Simulation summary

Zr3PtPdNiAl3 in P-62m by TM (remark: doubtful: it includes the strain energy of another functional's geometry) -> relative energy vs. P-6 ordering -2.104 meV atom⁻¹